Simulation summary

monoclinic Au3AgTeSe [Cm] by M06-SX (remark: doubtful: it includes the strain energy of another functional's geometry) → E_mix (ref. Ag4TeSe and Au4TeSe, both P4mm) -18.95 meV per atom